CaPuCl$_6$ in #148 was studied in r2SCAN+rVV10, where its valence-band hole effective mass within the ab plane equals 7.4 mₑ and its hole effective mass along c equals 1.7 mₑ.
Within r2SCAN, CaTiPd$_6$ in #123 is found to have a mean atomic volume of 16 Å³ per atom.
Within r2SCAN, Sc$_6$FeCo$_5$ in #71 (remark: metallic, and in good metals electrons carry most of the heat) is found to have a bulk-to-shear modulus ratio of 1.68, a longitudinal elastic wave velocity (v$_l$) of 5.67 km/s, a transverse sound velocity of 3.26 km/s, a v$_m$ of 3.63 km/s, a θ$_{Debye}$ of 431 K and a theoretical minimum κ$_L$ of 1.1 W/m·K.
RbNaTe$_5$ in #8 was studied in r2SCAN+rVV10 shifted to the HSE06 gap, where its n(589 nm) at 38° from the a axis equals 2.69, its index of refraction for b-polarized light (589 nm) equals 4.60 and its refractive index at 589 nm at 13° to the c axis equals 5.21.
Within r2SCAN+rVV10, BaSn$_2$Te$_3$ in #26 is found to have a m$_e$* along a of 0.16 mₑ, an electron effective mass along c of 0.30 mₑ and a b-axis electron effective mass of 0.84 mₑ.
PbCrIO6 in P312 was studied in r2SCAN, where its formation energy equals -1.2 eV/atom.
Ca$_3$YNi$_8$ in #160 was studied in r2SCAN + SOC, where its MAE per unit volume equals 0.0015 MJ/m³, its magnetic anisotropy energy (MAE) equals 0.0002 meV per magnetic atom and its spin-only magnetisation equals 0.09 T.
Within r2SCAN, MgZrZn$_4$ in #191 is found to have a Mg-site V$_{zz}$ of -1.84 ×10²¹ V/m², an asymmetry parameter η of the Mg EFG tensor of 0.00, a Mg quadrupolar coupling constant C$_Q$ (absolute value) of 8.85 MHz, a maximum magnesium nuclear quadrupole resonance (NQR) frequency of 2.66 MHz, a Zr-site V$_{zz}$ of -2.47 ×10²¹ V/m² and an asymmetry parameter η of the Zr EFG tensor of 0.00.